HSE06+TS (on r2SCAN+rVV10's structures) predicts that GaSiSbSe (space group R3m) (scheme: MBD-FI, parts: layers) has a HSE06 exfoliation energy E_exf with TS dispersion correction of 19.6 meV Å⁻².
HSE06+TS (on r2SCAN+rVV10's structures) predicts that alpha-tin monosulfide (space group Pnma) (scheme: MBD-FI, parts: layers) has a HSE06 exfoliation energy E_exf with TS dispersion correction of 33.0 meV Å⁻².